First-principles data

With MACE-MPA-0 (machine-learned potential), we obtain for ZrTiMn2Co2 (Pc, #7) a formation energy from the elements of -0.3 eV/atom.
Calculations on Ca4BiSe2Cl (I4/mmm) with SCAN+rVV10 yield a formation energy from the elements of -1.9 eV/atom.
With DFT-r2SCAN, we obtain for PbZn4SSe4 (R3m, #160) a formation energy from the elements of -0.5 eV/atom.
With DFT-PBEsol, we obtain for AuIn5S4Se4 (P-42m, #111) a formation energy from the elements of -0.5 eV/atom.
With PET-OMAD-S (machine-learned potential), we obtain for Li3MgGa4 (P-4m2, #115) a formation energy from the elements of -0.2 eV/atom.
With PET-OMat-S (machine-learned potential), we obtain for Cr4Sn (I4/m, #87) a formation energy from the elements of 0.2 eV/atom.
With DFT-PBEsol, we obtain for NiZrO3 (R-3, #148) a formation energy from the elements of -2.2 eV/atom.
Calculations on a sheet of GeBiSbS4 with PET-OMat-S (machine-learned potential) yield a formation energy from the elements of -0.2 eV/atom.
Calculations on tetragonal TiRh with LAK (remark: doubtful: it includes the strain energy of another functional's geometry) yield a formation energy from the elements of -0.7 eV/atom. In the lab, TiRh (phase not stated) shows a formation enthalpy of -143 kJ/mol (calorimetry at 1400 K, high-temperature mixing calorimetry).
Calculations on SrAuIn2Ge (I4mm, #107) with PET-OMAD-S (machine-learned potential) yield a formation energy from the elements of -0.5 eV/atom.
Calculations on Ag6SbPTe6 (R3m) with DFT-PBEsol yield a formation energy from the elements of 0.0 eV/atom.
Calculations on MnNiP (P4/nmm, #129) with RPA@PBEsol (remark: doubtful: it includes the strain energy of another functional's geometry) yield a formation energy from the elements of -0.5 eV/atom.
With MACE-MPA-0 (machine-learned potential), we obtain for W3CrB4 (Imm2, #44) a formation energy from the elements of -0.4 eV/atom.
With DFT (LDA), we obtain for V3PtB4 (Pmmm, #47) (remark: doubtful: it includes the strain energy of another functional's geometry) a formation energy from the elements of -0.7 eV/atom.
With MACE-MPA-0 (machine-learned potential), we obtain for NbCo3NiAg (Cm) (Cm order with 42% unlike pairs) a formation energy from the elements of 0.0 eV/atom.
With DFT-HSE06, we obtain for Ti2RuSi2 (P4/mbm) (remark: doubtful: it includes the strain energy of another functional's geometry) a formation energy from the elements of -0.9 eV/atom.
With DFT (LDA), we obtain for Tl4CdHgSe4 (P2/m, #10) (remark: doubtful: it includes the strain energy of another functional's geometry) a formation energy from the elements of -0.2 eV/atom.
With MACE-MPA-0 (machine-learned potential), we obtain for MoRu8 (I4/mmm, #139) a formation energy from the elements of 0.1 eV/atom.
Calculations on Cd4Hg2SeSTe4 (C222, #21) with DFT-HSE06 yield a formation energy from the elements of -0.5 eV/atom.
Calculations on Na2AlGaSSe3 (P1, #1) with MACE-MPA-0 (machine-learned potential) yield a formation energy from the elements of -1.0 eV/atom.
Calculations on BaMnWO6 (P312, #149) with BEEF-vdW yield a formation energy from the elements of -2.4 eV/atom.
With DFT (LDA), we obtain for alpha-CsReO4 (I41/amd, #141) (remark: doubtful: it includes the strain energy of another functional's geometry) a formation energy from the elements of -2.2 eV/atom. Measurements on CsReO4 (Pnma) find a formation enthalpy of -1076 kJ/mol (298 K).
With RPA@r2SCAN, we obtain for SrPdSb (P63/mmc, #194) a formation energy from the elements of -1.0 eV/atom.
Calculations on MnPd5Sb (P4/mmm, #123) with DFT-HSE06 (remark: doubtful: it includes the strain energy of another functional's geometry) yield a formation energy from the elements of -0.6 eV/atom.
With DFT-PBEsol, we obtain for Ba4Cu8SnBiAs6 (I-42m) a formation energy from the elements of -0.5 eV/atom.
With WC, we obtain for B19 VPt (Pmma, #51) (remark: doubtful: it includes the strain energy of another functional's geometry) a formation energy from the elements of -0.6 eV/atom.
With r2SCAN+SOC, we obtain for Ag4SbBi (F-43m, #216) a formation energy from the elements of 0.2 eV/atom.
With PET-OMat-S (machine-learned potential), we obtain for LaAg2Sn2 (I4/mmm, #139) a formation energy from the elements of -0.4 eV/atom.
Calculations on La2Rh3Zn (R-3m) with r2SCAN+D3(BJ)-ATM yield a formation energy from the elements of -0.7 eV/atom.
With SevenNet-0 (machine-learned potential), we obtain for Nb2CoCuAl4 (R-3m, #166) a formation energy from the elements of -0.1 eV/atom.
Calculations on antiperovskite Ba3SnO (Pm-3m) with DFT-r2SCAN yield a formation energy from the elements of -1.6 eV/atom.
With SevenNet-l3i5 (machine-learned potential), we obtain for titanite-type CaGe2O5 (C2/c) a formation energy from the elements of -2.1 eV/atom.